DFT results

r²SCAN gives Ir6NpU (space group P4/mmm, #123) a 6d-projected local density of states at the Fermi level per eV per uranium atom of 0.15, a 5f-projected local density of states at the Fermi level per eV per uranium atom of 0.74, a 6d-projected local density of states at the Fermi level per eV per neptunium atom of 0.13, a 5f-projected local density of states at the Fermi level per eV per neptunium atom of 0.74 and a 5d-projected local density of states at the Fermi level per eV per iridium atom of 0.40.

r²SCAN predicts that Sc4GeCAs (space group I4mm, #107) has a 3d-projected local density of states at the Fermi level per eV per scandium atom of 1.02, a 4s-projected local density of states at the Fermi level per eV per germanium atom of 0.005, a 4p-projected local density of states at the Fermi level per eV per germanium atom of 0.064, a 2p-projected local density of states at the Fermi level per eV per carbon atom of 0.044, a 4s-projected local density of states at the Fermi level per eV per arsenic atom of 0.008 and a 4p-projected local density of states at the Fermi level per eV per arsenic atom of 0.056.